Simulation summary

compound, case, functional, remark, result
polycrystalline C11b MoSi2 interconnect line with a 1 nm nonconducting liner, "trench AR 2, 295 K, non-specular walls, grains one line-width long", LAK + a Boltzmann-Landauer line model, not checked against measurements; some of the line model's inputs missed their lab checks; the grain boundaries' resistance may depend on the cell; the grain boundaries' resistance may not be converged, per-length wire resistance in a 8 nm wide trench 82800 Ω/μm; per-length wire resistance in a 10 nm wide trench 37100 Ω/μm; per-length wire resistance in a 15 nm wide trench 9410 Ω/μm; per-length wire resistance in a 20 nm wide trench 3720 Ω/μm; per-length wire resistance in a 50 nm wide trench 229 Ω/μm; per-length wire resistance in a 12 nm wide trench 19800 Ω/μm
polycrystalline C54 TiSi2 interconnect line with a 0.5 nm nonconducting liner, "trench AR 2, 295 K, non-specular walls, grains one line-width long", LAK + a Boltzmann-Landauer line model, not checked against measurements; some of the line model's inputs missed their lab checks, per-length wire resistance in a 8 nm wide trench 4780 Ω/μm; per-length wire resistance in a 10 nm wide trench 2430 Ω/μm; per-length wire resistance in a 15 nm wide trench 753 Ω/μm; per-length wire resistance in a 20 nm wide trench 341 Ω/μm; per-length wire resistance in a 50 nm wide trench 33.1 Ω/μm
polycrystalline fcc Rh interconnect line with no liner, "trench AR 2, 295 K, non-specular walls, grains one line-width long", r2SCAN + a Boltzmann-Landauer line model, not checked against measurements; some of the line model's inputs missed their lab checks; the functionals differ widely on the bulk resistivity, per-length wire resistance in a 8 nm wide trench 984 Ω/μm; per-length wire resistance in a 10 nm wide trench 548 Ω/μm; per-length wire resistance in a 15 nm wide trench 195 Ω/μm; per-length wire resistance in a 20 nm wide trench 95.9 Ω/μm; per-length wire resistance in a 50 nm wide trench 11.5 Ω/μm
polycrystalline RhAl (CsCl structure) interconnect line with a 1 nm insulating liner, "trench twice as deep as wide, 295 K, diffuse walls, grain length a third of the conductor's width", PBEsol + a Boltzmann-Landauer line model, not checked against measurements; some of the line model's inputs missed their lab checks; the grain boundaries' resistance may not be converged, per-length wire resistance in a 12 nm wide trench 5960 Ω/μm
polycrystalline bcc Mo interconnect line with a 1 nm nonconducting liner, "trench twice as deep as wide, 295 K, diffuse walls, grain length a third of the conductor's width", LAK + a Boltzmann-Landauer line model, not checked against measurements; some of the line model's inputs missed their lab checks; the grain boundaries' resistance may not be converged, per-length wire resistance in a 12 nm wide trench 1770 Ω/μm
a polycrystalline CsCl-type IrAl interconnect line with a 1 nm nonconducting liner, "trench twice as deep as wide, 295 K, diffuse walls, grains as long as the conductor is wide", r2SCAN + a Boltzmann-Landauer line model, not checked against measurements; some of the line model's inputs missed their lab checks; the functionals differ widely on the bulk resistivity; the grain boundaries' resistance may not be converged, per-length wire resistance in a 8 nm wide trench 19200 Ω/μm; per-length wire resistance in a 10 nm wide trench 8650 Ω/μm; per-length wire resistance in a 15 nm wide trench 2210 Ω/μm; per-length wire resistance in a 20 nm wide trench 879 Ω/μm; per-length wire resistance in a 50 nm wide trench 54.1 Ω/μm; per-length wire resistance in a 12 nm wide trench 4630 Ω/μm
a polycrystalline CsCl-type RuAl interconnect line with a 2 nm nonconducting liner, "trench twice as deep as wide, 295 K, diffuse walls, grains as long as the conductor is wide", PBEsol + a Boltzmann-Landauer line model, "not checked against measurements; some of the line model's inputs missed their lab checks; the grain boundaries' resistance may not be converged; a grain boundary is taken without spin, though a magnetic state lies lower; another form of a grain boundary would change it", per-length wire resistance in a 10 nm wide trench 3340 Ω/μm; per-length wire resistance in a 15 nm wide trench 737 Ω/μm; per-length wire resistance in a 20 nm wide trench 290 Ω/μm; per-length wire resistance in a 50 nm wide trench 22.8 Ω/μm
polycrystalline C11b WSi2 interconnect line with no liner, "trench AR 2, 295 K, non-specular walls, grains one line-width long", LAK + a Boltzmann-Landauer line model, not checked against measurements; some of the line model's inputs missed their lab checks; the grain boundaries' resistance may depend on the cell; the grain boundaries' resistance may not be converged; another form of a grain boundary would change it, per-length wire resistance in a 8 nm wide trench 23200 Ω/μm; per-length wire resistance in a 10 nm wide trench 12000 Ω/μm; per-length wire resistance in a 15 nm wide trench 3630 Ω/μm; per-length wire resistance in a 20 nm wide trench 1560 Ω/μm; per-length wire resistance in a 50 nm wide trench 113 Ω/μm
a polycrystalline fluorite NiSi2 interconnect line with a 1 nm nonconducting liner, "trench twice as deep as wide, 295 K, diffuse walls, grain length three times the conductor's width", r2SCAN + a Boltzmann-Landauer line model, not checked against measurements; some of the line model's inputs missed their lab checks; the grain boundaries' resistance may not be converged, per-length wire resistance in a 12 nm wide trench 1510 Ω/μm
polycrystalline CsCl-type NiAl interconnect line with no liner, "trench AR 2, 295 K, non-specular walls, grains one line-width long", PBEsol + a Boltzmann-Landauer line model, not checked against measurements; some of the line model's inputs missed their lab checks; the grain boundaries' resistance may not be converged; the grain boundaries' resistance may depend on the cell, per-length wire resistance in a 8 nm wide trench 1700 Ω/μm; per-length wire resistance in a 10 nm wide trench 929 Ω/μm; per-length wire resistance in a 15 nm wide trench 316 Ω/μm; per-length wire resistance in a 20 nm wide trench 150 Ω/μm; per-length wire resistance in a 50 nm wide trench 16.0 Ω/μm
polycrystalline fcc Au interconnect line with no liner, "trench AR 2, 295 K, non-specular walls, grains one line-width long", LAK + a Boltzmann-Landauer line model, not checked against measurements; some of the line model's inputs missed their lab checks; the functionals differ widely on the bulk resistivity; the grain boundaries' resistance may not be converged; the grain boundaries' resistance may depend on the cell, per-length wire resistance in a 8 nm wide trench 1220 Ω/μm; per-length wire resistance in a 10 nm wide trench 669 Ω/μm; per-length wire resistance in a 15 nm wide trench 232 Ω/μm; per-length wire resistance in a 20 nm wide trench 112 Ω/μm; per-length wire resistance in a 50 nm wide trench 12.7 Ω/μm
polycrystalline fluorite CoSi2 interconnect line with a 1 nm nonconducting liner, "trench twice as deep as wide, 295 K, diffuse walls, grain length three times the conductor's width", r2SCAN + a Boltzmann-Landauer line model, "not checked against measurements; some of the line model's inputs missed their lab checks; the grain boundaries' resistance may not be converged; a grain boundary is taken without spin, though a magnetic state lies lower; the grain boundaries' resistance may depend on the cell", per-length wire resistance in a 12 nm wide trench 997 Ω/μm
"polycrystalline aluminum line, fcc, with a 1 nm non-conducting liner", "trench twice as deep as wide, 295 K, diffuse walls, grain length three times the conductor's width", PBEsol + a Boltzmann-Landauer line model, not checked against measurements; some of the line model's inputs missed their lab checks, per-length wire resistance in a 12 nm wide trench 302 Ω/μm